Simulation summary

## low-density a-InGaZnO4 model with ρ = 4.75 g·cm⁻³, O atom (bonded to 2 In, 1 Ga and 1 Zn at 1.92 to 2.16 Å), defect-free, quenched sample 5
LAK on r2SCAN geometries results
remark: such values missed their lab check; a learned potential made the glass
quadrupole coupling C_Q of ¹⁷O: -1.75 MHz

## amorphous oxide of In and Zn in the atomic ratio 5:1, O atom (bonded to 4 In at 2.13 to 2.33 Å), defect-free, quenched sample 1
HSE06 on r2SCAN geometries results
remark: such values missed their lab check; a learned potential made the glass
quadrupole coupling C_Q of ¹⁷O: 3.07 MHz